FeCo3Pd3 (space group Imm2), (100) surface, 5.3 Å film / r2SCAN / density of states within about 0.2 eV of the Fermi level: 0.664 states/eV per atom / spin polarisation near the Fermi level: -58.22 % / largest spin moment on one atom: 3.211 μB
RuNi2Cu2 (space group R-3m), (0001)-oriented surface, 10.2-Å-thick slab / LDA / density of states within about 0.2 eV of the Fermi level: 0.843 states/eV per atom
HfCrS2Te2 (space group P2/m), two-dimensional structure, 1 layer thick / r2SCAN+rVV10 / density of states within about 0.2 eV of the Fermi level: 0.317 states/eV per atom / spin polarisation near the Fermi level: 51.78 % / largest spin moment on one atom: 2.941 μB
ordered Hf0.5ZrTi0.5N (space group Amm2), (010)-oriented surface, 3.8-Å-thick slab / PBEsol / density of states within about 0.2 eV of the Fermi level: 0.904 states/eV per atom
PdAuNiSn2 (space group P3m1), (11-20)-oriented surface, 8.7-Å-thick slab / r2SCAN (remark: doubtful) / density of states within about 0.2 eV of the Fermi level: 0.496 states/eV per atom
Hf5In (space group P4/mmm) / r2SCAN / density of states within about 0.2 eV of the Fermi level: 1.027 states/eV per atom
V2NiSi2 (space group C2/m), (001)-oriented surface, 22.8-Å-thick slab / r2SCAN / density of states within about 0.2 eV of the Fermi level: 0.620 states/eV per atom
Ti2PdN (space group P6_3/mmc) / r2SCAN+D3(BJ)-ATM / density of states within about 0.2 eV of the Fermi level: 0.755 states/eV per atom
Y2ScGe2 (space group P4/mbm), (100)-oriented surface, 10.9-Å-thick slab / LDA / density of states within about 0.2 eV of the Fermi level: 0.928 states/eV per atom
Sr2PtI (space group P21/m) / PBEsol / density of states within about 0.2 eV of the Fermi level: 0.417 states/eV per atom / shear modulus (Hill average): 16.99 GPa / Young's modulus (Hill average): 43.62 GPa / Poisson's ratio (Hill average): 0.283 / longitudinal speed of sound in a polycrystal: 2.929 km/s / transverse speed of sound in a polycrystal: 1.610 km/s
GaAl5 (space group P-6m2), (11-20)-oriented surface, 7.1-Å-thick slab / optB88-vdW (remark: doubtful) / density of states within about 0.2 eV of the Fermi level: 0.561 states/eV per atom
TaTiSi2 (space group R-3m) / r2SCAN / density of states within about 0.2 eV of the Fermi level: 0.559 states/eV per atom / mean Fermi velocity: 4.400 10⁵ m/s